First-principles data

We ran DFT-r2SCAN on Ti₂Pt₄Cu₃ (space group C2/m, #12) and found that its nearest neighbours (Cu–Cu) is 2.61 Å, its nearest neighbours (Ti–Cu) is 2.63 Å, its nearest neighbours (Ti–Pt) is 2.63 Å and its nearest neighbours (Pt–Cu) is 2.64 Å.
We ran DFT-r2SCAN on BaMg₃Si₂ (space group C2/m, #12) and found that its nearest neighbours (Mg–Si) is 2.67 Å and its nearest neighbours (Ba–Si) is 3.42 Å.
We ran r²SCAN+rVV10 on Nb₂F₁₃ (space group P1̄, #2) and found that its nearest neighbours (F–F) is 1.40 Å and its nearest neighbours (Nb–F) is 1.83 Å.
When TaFe₄Ir (space group F4̄3m, #216) is calculated with DFT-r2SCAN, the nearest neighbours (Fe–Fe) is 2.39 Å, the nearest neighbours (Fe–Ir) is 2.80 Å and the nearest neighbours (Ta–Fe) is 2.81 Å.
We ran r²SCAN+U on CuMgP₂O₇ (space group C2, #5) and found that its nearest neighbours (P–O) is 1.50 Å, its nearest neighbours (Mg–O) is 1.96 Å and its nearest neighbours (Cu–O) is 2.00 Å.
We ran DFT-r2SCAN on NiRh4Cu (space group P4/mmm) and found that its nearest neighbours (Ni–Rh) is 2.60 Å and its nearest neighbours (Rh–Cu) is 2.62 Å.
When Ti₈CN₇ (space group Fm3̄m, #225) is calculated with DFT-r2SCAN, the nearest neighbours (Ti–C) is 2.10 Å and the nearest neighbours (Ti–N) is 2.12 Å.
We ran DFT-r2SCAN on Ca₂NiH₄ (space group C2/c, #15) and found that its nearest neighbours (Ni–H) is 1.57 Å and its nearest neighbours (Ca–H) is 2.34 Å.
We ran DFT-r2SCAN on Cu3As (space group P-3m1) and found that its nearest neighbours (Cu–Cu) is 2.39 Å and its nearest neighbours (Cu–As) is 2.41 Å.
When Na2AgScCl6 (space group R3) is calculated with r²SCAN+rVV10, the nearest neighbours (Sc–Cl) is 2.48 Å, the nearest neighbours (Ag–Cl) is 2.65 Å and the nearest neighbours (Na–Cl) is 2.71 Å.
When Cs₂VAt₅ (space group Fmm2, #42) is calculated with r²SCAN+rVV10, the nearest neighbours (V–At) is 2.66 Å and the nearest neighbours (Cs–At) is 3.97 Å.
When HfPd₅ (space group C2/m, #12) is calculated with DFT-r2SCAN, the nearest neighbours (Pd–Pd) is 2.78 Å and the nearest neighbours (Hf–Pd) is 2.79 Å.